Calculated properties

MgZnO2 (Pmc21) with In on 6.25% of the Mg sites (1.3×10²¹ cm⁻³), ordered alloy, periodic array of neutral dopants, at the undoped r2SCAN lattice, no spin-orbit coupling
functional: HSE06 on r²SCAN geometries
remark: not checked against measurements; the Fermi level is uncertain
EF − E_CBM: 1.001 eV

amorphous indium-zinc oxide (1:3 In:Zn), O atom (neighbours Zn at 1.87 Å (which has 4 O), Zn at 1.88 Å (4 O), Zn at 1.93 Å (4 O); 2.94 Å from the defect) at an O vacancy (charge 0; the missing O was bonded to 2 In and 1 Zn; nearest metals In at 2.0 Å, In at 2.1 Å, Zn at 2.6 Å, Zn at 2.8 Å and Zn at 3.4 Å), smeared by 1 eV, energy axis anchored to the peak position measured for ZnO
functional: LAK with a full core hole on r²SCAN geometries
remark: such values missed their lab check; a learned potential made the glass; it may ionize in a larger cell
O K-edge XANES onset energy at σ = 0.25 Mb: 531.38 eV
centre of gravity of the oxygen K-edge X-ray absorption spectrum over 528–548 eV: 538.96 eV
O K-edge XANES peak energy (peak 1 of 3): 534.0 eV
O K-edge absorption peak energy (2nd of 3 peaks): 542.3 eV
energy of the 3rd of 3 peaks in the O K-edge XAS spectrum: 546.6 eV

amorphous gallium-zinc oxide (5:1 Ga:Zn), O atom (bonded to 2 Ga and 1 Zn; 3.70 Å from the defect) at an O vacancy holding two H (charge +2; as one H on metal and a hydroxyl; the missing O was bonded to 3 Ga; nearest metals Ga at 1.6 Å, Ga at 2.6 Å, Ga at 3.0 Å, Ga at 3.3 Å and Ga at 3.3 Å)
functional: HSE06 on r²SCAN geometries
remark: such values missed their lab check; a learned potential made the glass
¹⁷O quadrupolar coupling constant C_Q: 5.37 MHz

the aqueous cleavage of the Si-O bond of Si(OH)3-OSi(OH)3 (a cluster model of SiO2) by HF, 3 further explicit waters, etchant at 1 mol/L, associative path
functional: ωB97M-V/SMD//B3LYP-D4
remark: this method missed its lab check
relative Gibbs energy of the pre-reactive complex (25 °C, separated reactants as zero): 11.0 kJ mol⁻¹

Ir(1,5-cyclooctadiene)* + O* → Ir(cyclo[CH2CH2CHCHCH2CHCHCH])* + OH* on the Ir(100) surface, cod: 1,5-cyclooctadiene
functional: harmonic transition-state theory on optB88-vdW//rev-vdW-DF2
remark: the same calculation in rev-vdW-DF2 missed its lab check on barriers
base-10 logarithm of the per-site forward rate constant in s⁻¹ at 200 °C and unit coverages: 2.6
base-10 logarithm of the per-site forward rate constant in s⁻¹ at 300 °C and unit coverages: 4.4
base-10 logarithm of the per-site forward rate constant in s⁻¹ at 400 °C and unit coverages: 5.7
lg(k_rev/s⁻¹) at 300 °C, site-normalised, unit coverages: 4.1

CO2 adsorbed on the clean La2O3(0001) surface of the hexagonal phase, non-dissociative adsorption, θ = 0.83 nm⁻²
functional: rev-vdW-DF2//r²SCAN+rVV10
remark: a bond of the surface opens
electronic adsorption energy ΔE_ads, exothermic negative: -1.09 eV

IrO2 (space group P42/mnm), interstitial Cl, Cl takes a site of O and pushes that atom out, under 1 bar of Cl2, if no compound forms
functional: r2SCAN
remark: not checked against measurements
log10 of the chlorine solubility (atoms per host atom) at 100 °C: -87.9
log10 of the chlorine solubility (atoms per host atom) at 400 °C: -50.6
log10 of the chlorine solubility (atoms per host atom) at 800 °C: -33.2

Si-O hydrolysis step in acidic wet etching of SiO2 (modeled by the Si(OH)2F-OSi(OH)3 cluster) with aqueous H3O⁺, no additional explicit waters, 1 M etchant, associative pathway
functional: ωB97M-V/C-PCM//B3LYP-D4
remark: this method missed its lab check; with so few waters the separated reactants lie too high, so the etchant seems too reactive
relative Gibbs energy of the pre-reactive complex (25 °C, separated reactants as zero): -20.5 kJ mol⁻¹
Gibbs free energy difference ΔG at 25 °C of transition state 1 (Si-O formation accompanied by H transfer) with respect to the sum of the isolated reactants: 69.8 kJ mol⁻¹
G(adduct intermediate) − G(separated reactants) at 25 °C: 38.3 kJ mol⁻¹
Gibbs free energy of TS2 (Si–O bond cleavage with H transfer) relative to the separated reactants at 25 °C: 53.1 kJ mol⁻¹
ΔG of the product complex vs. separated reactants (25 °C): 24.4 kJ mol⁻¹

gas-phase dissociative ionization e⁻ + CrO2(NEtMe)2 → CrO2(NEtMe) + NEtMe⁺ (rearranged) + 2 e⁻
functional: ωB97M-V//ωB97X-D3(BJ)
remark: not checked against measurements; the double hybrid and the other functionals disagree
thermochemical onset at 0 K: 7.31 eV

(0001) surface of β-Si3N4 covered with NH2 (6.0 nm⁻²) and NH (6.0 nm⁻²), reaction N-Zr(C5H5)(NH2)2* + NH3 → N-Zr(NH2)3* + CpH (co-reactant's ligand exchange; following N-H* + ZrCp(NMe2)3 → N-Zr(C5H5)(NMe2)2* + HNMe2 and then N-Zr(C5H5)(NMe2)2* + NH3 → N-Zr(C5H5)(NH2)(NMe2)* + HNMe2 and then N-Zr(C5H5)(NH2)(NMe2)* + NH3 → N-Zr(C5H5)(NH2)2* + HNMe2; the grafted Zr is bonded to one NH of the surface), lateral cell size 1.50 nm²
functional: RPBE//r²SCAN+rVV10
remark: not checked against measurements
reactant adsorption energy (negative if bound): -0.03 eV
ΔE_rxn (separated reactants → separated products): 0.56 eV
reaction energy at the best site found, after byproduct desorption and relative to the separated reactants: 0.69 eV
pre-desorption reaction energy E_rxn (vs. separated reactants): 0.74 eV
ΔE_des (gaseous product): -0.18 eV

low-cristobalite SiO2(101) with 4.9 NH2 per square nanometre, etch step (*O)2Si(OH)2 + H2O(g) → (*O)Si(OH)3 + *OH (H2O breaking the Si-O back bond; once the site has reacted with 1 H2O), 1.63 nm² slab model
functional: rev-vdW-DF2//r²SCAN+rVV10
remark: not checked against measurements; the surface is metastable, as it has a lower form
reactant adsorption energy (negative if bound): -0.48 eV
ΔE (separated reactants → product): 0.13 eV
E(product) − E(separated reactants) at the best site found: -0.28 eV

amorphous In-Zn oxide (In:Zn = 1:1), In atom (bonded to 5 O at 2.06 to 2.17 Å), defect-free, quenched sample 7
functional: HSE06 on r²SCAN geometries
remark: such values missed their lab check, which had only other elements; a learned potential made the glass
C_Q (e²qQ/h) of ¹¹⁵In: -241 MHz

gaseous Ti(SiH3)(NMe2)3, name: tris(dimethylamido)(silyl)titanium
functional: binary-encounter-Bethe (BEB) theory on G0W0 levels//ωB97X-D3(BJ)
remark: not checked against measurements
total electron-impact ionization cross section at 70 eV: 35.6 Å²
total electron-impact ionization cross section at 100 eV: 34.3 Å²
total electron-impact ionization cross section at 200 eV: 26.8 Å²
total electron-impact ionization cross section at 500 eV: 15.6 Å²
total electron-impact ionization cross section at 1000 eV: 9.41 Å²

otherwise clean (10-10)-oriented AlN surface, reaction SiH4(g) + NH2* → NH(SiH3)* + H2(g) (exchange with a surface group; the two bonds swap partners) at a surface Al atom, H on an adjacent N, 1.23 nm² surface cell
functional: rev-vdW-DF2//r²SCAN+rVV10
remark: not checked against measurements; other bonds change too
ΔE_rxn from the separated reactants to the separated products: -0.82 eV
pre-desorption reaction energy, from separated reactants to adsorbed products: -1.02 eV
energy required to desorb the gaseous product: 0.20 eV

zinc-blende gallium monoarsenide, Pt in an interstitial position, overall spin moment 1 μB when the defect charge is +1, 0 μB when it is 0
functional: HISS
remark: such values missed their lab check
vertical PL energy, conduction band electron captured by the defect at q = +1: 0.99 eV
vertical photoionization energy for electron emission from charge state 0: 1.60 eV
Eem for hole capture at q = 0 (vertical, if radiative): 0.12 eV
vertical excitation energy from the VBM to the defect level, initial charge state +1: 0.73 eV

tetragonal Nb4N3 (space group I4/mmm), diffusion of interstitial F, resting configuration: F substituting for N, displaced N atom pushed off its site, minimum-diffusivity direction, near-isotropic
functional: RPBE + harmonic transition-state theory on rescaled r²SCAN geometries and vibrations
remark: not checked against measurements; the lowest interstitial has a host atom off its site, which may take a high barrier to reach; most of the impurity would be trapped at vacancies, so a measured diffusivity would be lower
log₁₀ D (D in m²/s) at 100 °C: -46.8
log₁₀ D (D in m²/s) at 400 °C: -29.0
log₁₀ D (D in m²/s) at 800 °C: -20.6
diffusion activation energy Q (from the slope of the Arrhenius plot at 400 °C): 2.98 eV
common logarithm of the diffusion frequency factor D₀ in m²/s at 400 °C: -6.6

amorphous indium-gallium oxide (1:5 In:Ga), O atom (bonded to 3 Ga at 1.87 to 1.91 Å), quenched, defect-free, sample ID 3
functional: r2SCAN
remark: such values missed their lab check; a learned potential made the glass
¹⁷O quadrupolar coupling constant C_Q: 5.97 MHz
EFG asymmetry parameter η: 0.04

MeOH adsorbed on bare amorphous Al2O3, coverage 0.90 per nm², reacted: split into CH3O (on Al) and H (on O), 1 O-H bond opened
functional: ωB97M-V//r²SCAN+rVV10
remark: not checked against measurements; one small patch, and a learned potential made the glass; other products may be lower
reactive adsorption energy from the gas (negative if exothermic): -2.13 eV

monoclinic HfO2 (space group P21/c), Ba on Hf's site next to S on O's site, charge +4, at a 3-fold site of O, C1 symmetry, local vibrational mode: the highest of 3, mainly a stretch of O-S
functional: PBEsol at r²SCAN's lattice
remark: its lab check passed, but had no case like this
vibrational frequency in the harmonic approximation: 909 cm-1

one Hf atom filling a single Si vacancy in the uppermost plane of the Ni/Si-terminated NiSi (010) facet, b < a < c setting
functional: rev-vdW-DF2
z(Hf) − z(top atoms of clean surface): 0.29 Å
shift of Hf from its lattice site: 0.53 Å
minimum Hf–Ni interatomic distance: 2.47 Å
minimum Hf–Si interatomic distance: 2.86 Å
Bader charge on Hf: 1.34 e
largest host-lattice atomic displacement u_max: 0.19 Å

amorphous 3:1:1 indium-gallium-zinc oxide, O atom (bonded to 3 In and 1 Zn; 2.91 Å from the defect) at interstitial H (charge +1; as a hydroxyl; nearest metals Zn at 2.4 Å, Zn at 2.4 Å, In at 2.7 Å, In at 2.9 Å and Ga at 3.0 Å)
functional: LAK on r²SCAN geometries
remark: such values missed their lab check; a learned potential made the glass
¹⁷O quadrupolar coupling constant C_Q: -0.91 MHz

am-Ta2O5 with a surface OH concentration of 4.7 per nm², surface O atom (bonded to Ta, and to Ta of the adsorbate; 0.1 Å below the adsorbate-free surface's top heavy atom; one of 2 alike) beside the adsorbed product of the step O-H* + O-TaCl4* → (O)2TaCl3* + HCl (earlier: TaCl5 binds at O-H and loses Cl as HCl), adsorbed at a surface density of 0.79 × 10¹⁴ per cm²
functional: r²SCAN+rVV10
remark: one small patch, and a learned potential made the glass; the surface is metastable, as it has a lower form; the product may have lower forms
d(O–Ta): 1.91 Å
substrate–adsorbate bond distance d(O–Ta): 1.94 Å

gaseous SnOI2, name: diiodooxotin
functional: binary-encounter-Bethe (BEB) theory on G0W0 levels//ωB97X-D3(BJ)
remark: not checked against measurements
total electron-impact ionization cross section at 10 eV: 0.0156 Å²
total electron-impact ionization cross section at 12 eV: 1.17 Å²
total electron-impact ionization cross section at 15 eV: 4.07 Å²
total electron-impact ionization cross section at 20 eV: 8.06 Å²
total electron-impact ionization cross section at 30 eV: 12.7 Å²
total electron-impact ionization cross section at 50 eV: 15.7 Å²

MgO (space group Fm-3m), B on Mg's site next to Li on Mg's site, charge +1, spin 1/2, about Cs symmetry
functional: PBEsol on HSE06 geometries
remark: HSE06, which gave the structure, may spread the hole too far
total boron spin population: 0.00 electrons
total lithium spin population: 0.00 electrons
total magnesium spin population: -0.01 electrons
total oxygen spin population: 1.01 electrons